[DFT (r2SCAN)] ruthenium monoboride (space group I41md): ωp = 4.74 eV, Fermi-surface rms average of vF = 3.81 ×10⁵ m/s, ρ0 × λ = 9.70 ×10⁻¹⁶ Ω m², smallest principal plasma frequency = 3.74 eV, highest plasma frequency ωp in any direction = 5.17 eV, ρλ product along the best axis = 9.47 ×10⁻¹⁶ Ω m²
[DFT (r2SCAN)] PbVO2(SeO3)F (space group Pbca): formation enthalpy = -1.85 eV per atom
[r²SCAN+rVV10] C7H4O2ClF (space group P-1): shortest H–O distance = 1.01 angstrom, shortest C–H distance = 1.08 angstrom, shortest C–O distance = 1.23 angstrom, shortest C–F distance = 1.34 angstrom, smallest carbon–carbon separation d_min = 1.38 angstrom, shortest C–Cl distance = 1.72 angstrom
[r²SCAN+rVV10] HgSn3SbP (space group P21/m), 119Sn Mössbauer parameters: site-averaged isomer shift δIS (CaSnO3 or SnO2 reference) = 2.76 mm/s